Computed values

Calculations on Sc_Rh in Rh(111) (site depth 4.3 Å) with rev-vdW-DF2 (remark: this method missed its lab check on pure metals) yield a substitution energy (Sc taken from solid Sc, Rh returned to solid Rh) of -1.99 eV.
Calculations on a Mg–Be defect pair (Mg_Al–Be_Al) in wurtzite AlN [P63mc, no. 186] (charge 0, spin 1, about C1 symmetry, nucleus: Mg with 4 N at 1.99 to 2.21 Å, part of the defect, 3.8 Å from the atom with the most spin) with DD-PBE0 on HSE06 geometries (remark: the isotropic part lacks core polarization) yield an isotropic ²⁵Mg hyperfine coupling a of 2.21 MHz and an axial ²⁵Mg hyperfine coupling b (A∥ = a + 2b) of -1.13 MHz.
With DFT-HSE06, we obtain for substitutional Al on the Si site (Al_Si) in zircon-type ZrSiO4 (charge +1, spin 1, about C2 symmetry, nucleus: O with 1 Al at 1.79 Å and 2 Zr at 2.23 to 2.38 Å, with the most spin, mean of 2 alike) (remark: a lower, rearranged state exists) a net p spin on the atom (in its PAW sphere) of 0.675 electrons.
Calculations on gaseous BMe(NMe2) (name: (dimethylamido)(methyl)boron) with G0W0@ωB97X-D3(BJ)//ωB97X-D3(BJ) (remark: not checked against measurements) yield a binding energy of occupied level 7 (counted from the highest, with levels of like energy grouped) of 14.1 eV, a binding energy of occupied level 8 (counted from the highest, with levels of like energy grouped) of 14.1 eV, a binding energy of occupied level 9 (counted from the highest, with levels of like energy grouped) of 14.4 eV, a binding energy of occupied level 10 (counted from the highest, with levels of like energy grouped) of 15.7 eV, a binding energy of occupied level 11 (counted from the highest, with levels of like energy grouped) of 16.0 eV and a binding energy of occupied level 12 (counted from the highest, with levels of like energy grouped) of 17.1 eV.
Calculations on the surface reaction CpAl(CH3CH(CH2)CH3)2(ads) → CpAl(CH3CH(CH2)CH3)(ads) + CH3CH(CH2)CH3(ads) on Al/Ir-terminated IrAl(110) with rev-vdW-DF2 (remark: this method missed its lab check; an adsorbate's ring lies on the surface, and has nearly left its metal) yield an activation barrier from the adsorbed reactant of 0.44 eV.
Calculations on C2H4 adsorbed on fluorinated bixbyite Y2O3(111) with 3.1 bridging F per nm² (0.52 intact molecules per nm²) with r2SCAN+rVV10 yield a deformation energy of the surface of 0.03 eV, a deformation energy of the adsorbate of 0.00 eV, an interaction energy of the deformed adsorbate and surface of -0.60 eV, a nonlocal dispersion term of the adsorption energy of -0.19 eV, a zero-point energy change on adsorption of 0.04 eV and a highest harmonic wavenumber of the adsorbate of 3216 cm-1.
Calculations on the gas-phase dissociative electron attachment e⁻ + VHEt3 → VEt3 + H⁻ with CCSD(T)//ωB97X-D3(BJ) (remark: not checked against measurements; some of this molecule's thresholds have a large triples correction) yield a thermochemical threshold energy at 0 K of 1.54 eV.
With r2SCAN+rVV10, we obtain for w-ZnO:Cd with Cd at 8.33% of cation sites ((0001)-oriented film at 0% biaxial strain, single Zn44Cd4O48 special quasirandom structure) a mean Bader charge of Zn of 1.29 e, a mean Bader charge of Cd of 1.21 e and a mean Bader charge of O of -1.28 e.
With BEEF-vdW on rescaled rev-vdW-DF2 geometries, we obtain for Nb in place of one Al atom 2.9 Å below the Al-terminated NiAl(100) surface (remark: the same calculation in rev-vdW-DF2 missed its lab check on pure metals; the clean slab may be magnetic) a substitution energy (Nb taken from solid Nb, Al returned to solid Al) of 1.47 eV.
Calculations on an O atom (bonded to 1 In and 2 Ga; 3.02 Å from the defect) at interstitial H (charge -1; as H on metal; nearest metals Ga at 1.6 Å, In at 2.1 Å, Zn at 2.9 Å, Zn at 3.4 Å and Zn at 3.4 Å) in amorphous In-Ga-Zn-O (In:Ga:Zn = 1:2:1) with DFT-r2SCAN (remark: not checked against measurements; a learned potential made the glass; usually not the lowest form at this charge; includes a lasting rearrangement of the glass; without the cell's charged background, about 0.2 eV higher per unit of positive charge; with the core hole its sign may differ) yield an initial-state O 1s binding-energy shift (relative to its element's mean in the defect-free film) of 0.11 eV and an initial-state O 1s binding-energy shift (relative to the same atom without the defect) of 0.13 eV.
Calculations on an O atom (bonded to 4 In at 2.16 to 2.39 Å) in amorphous indium zinc oxide with an atomic In:Zn ratio of 2:1 (quenched structure 5, no defects) with LAK on r2SCAN geometries (remark: such values missed their lab check; a learned potential made the glass) yield a quadrupole coupling C_Q of ¹⁷O of 3.91 MHz.
Calculations on the etch step (*O)SiF3 + HF(g) + NH3(g) → *OH + NH3(g) + SiF4(g) (HF breaking the last Si-O back bond, with NH3 as the proton's relay; once the site has reacted with 2 HF) on F-terminated α-cristobalite SiO2(101) (4.9 F nm⁻²) (1.63 nm² surface cell) with HSE06-D3(BJ)//r2SCAN+rVV10 with a CCSD(T) cluster correction (remark: r2SCAN+rVV10 missed its lab check on barriers; a barrierless path may exist; a higher saddle may lie on the way; the saddle covers only a later part of the step) yield an activation barrier (from the start of the path) of 0.46 eV, a transition-state energy (relative to the separated reactants) of -1.03 eV and an overall barrier (largest rise from any state to a later one, desorption included) of 1.32 eV.
With r2SCAN ΔSCF on r2SCAN+rVV10 geometries, we obtain for an O atom (in Cl2HHfO; bonded to H and Hf, and to Hf of the surface) of the adsorbed product of the step O-HfCl3* + H2O → O-HfCl2(OH)* + HCl (earlier: HfCl4 binds at O-H and loses Cl as HCl) on hydroxylated monoclinic HfO2(001) surface (7.6 bridging OH/nm²) (adsorbate coverage of 0.95 per nm²) (remark: not checked against measurements; the product may have lower forms) a core-level O 1s binding-energy shift (relative to O bonded to 2 H in gaseous H2O) of -2.67 eV, an initial-state part of the O 1s shift (relative to O bonded to 2 H in gaseous H2O) of 0.44 eV and a final-state (screening) part of the O 1s shift (relative to O bonded to 2 H in gaseous H2O) of -3.11 eV.
With optB88-vdW//rev-vdW-DF2, we obtain for H2* on Al/Sc-terminated Al3Sc(111) precovered with 4.3 N(CH3)2/nm² (surface cell area 1.16 nm²) (remark: the same calculation in rev-vdW-DF2 missed its lab check on clean surfaces) an adsorption energy (negative if bound) of -0.32 eV.
Calculations on the reaction As-As + HF → As-F + H-As of one molecule with one As-As bond in As2Se3 with an amorphous structure (at one 2.57 Å bond picked for a low product, with the attacked As bonded to 2 Se and 1 As, and the leaving As to 2 Se and 1 As at angles of 97° and 98° to the bond) with PBE0-D3(BJ) on r2SCAN+rVV10 geometries (remark: a learned potential made the glass) yield a computed gap of the cell at Γ (before the molecule comes) of 2.62 eV, a computed gap of the cell at Γ (with the molecule beside it, before it reacts) of 2.62 eV and a computed gap of the cell at Γ (in the product) of 2.63 eV.
Calculations on Mg on Al's site next to N on O's site in α-Al2O3 [R-3c] (charge +1, spin 1/2, about C1 symmetry, nucleus: Al with 5 O at 1.85 to 1.97 Å and 1 N at 1.93 Å, 1.93 Å from the atom with the most spin) with DFT-HSE06 (remark: the isotropic part lacks core polarization) yield a principal ²⁷Al hyperfine value (smallest in size) of -21.4 MHz, a principal ²⁷Al hyperfine value (middle in size) of -24.1 MHz and a principal ²⁷Al hyperfine value (largest in size) of -24.6 MHz.